Simulation summary

According to r²SCAN, ScZr3N (space group P21/c) has a Drude plasma energy ħΩ_p of 1.74 eV, an rms band velocity at the Fermi level of 1.63 ×10⁵ m/s, a figure of merit ρ_0λ of 28.6 ×10⁻¹⁶ Ω m², a lowest plasma frequency ω_p of 1.48 eV, a largest principal plasma frequency of 2.08 eV and a resistivity × MFP along the best axis of 21.3 ×10⁻¹⁶ Ω m².
At the r²SCAN level, Np2H2SeS (space group P-3m1) shows a d_NN(Np–H) of 2.28 Å, a d_NN(Np–S) of 2.93 Å and a d_NN(H–Se) of 3.04 Å.
According to r2SCAN+rVV10, PtH2Br4 (space group P-1) has an electron effective mass along a direction 11° from [10−1] of 0.39 m0, an electron effective mass along a direction 23° from [1−11] of 0.80 m0 and an electron effective mass along a direction 17° from [110] of 18 m0.
According to r2SCAN+U, Na2Ni3O6 (space group P-1) has a net magnetic moment μ of 0.18 Bohr magnetons per atom.
At the r²SCAN level, Na2Li5Sn4 (space group R-3m) shows an ε_2 at 3 eV excluding the intraband (Drude) term of 14 and an ε_2 at 5 eV excluding the intraband (Drude) term of 4.2.
At the r2SCAN shifted to the HSE06 gap level, Cs4PbU3O12 (space group Im-3m) shows an energy at which direct absorption first reaches 10 per micrometre of 4.15 eV, an α_direct at λ = 589 nm of 0.00 per μm and a theoretical maximum power conversion efficiency of a 0.5 μm thick solar cell from direct absorption of 0.1 %.
According to r²SCAN, VCoNi2 (space group I-4m2) has an avg. spin mag. moment per V (own + induced) of 0.68 Bohr magnetons and an avg. spin mag. moment per Co (own + induced) of 1.38 Bohr magnetons.
According to r2SCAN+U, Sr4CuFe3O12 (space group Im-3m) has a mean Sr Bader volume of 15.1 Å³, a mean Cu Bader volume of 7.6 Å³, a mean Fe Bader volume of 6.5 Å³ and a mean O Bader volume of 11.7 Å³.